Calculated properties

| crystal | symmetry | system | theory | formation energy of V_O at midgap in the O-poor limit [eV] |
|---|---|---|---|---|
| trigonal SrPdTeO6 | P312 | missing O atom (v(O)) | the study of a defect (r²SCAN, against HSE06's band edges) | 1.93 |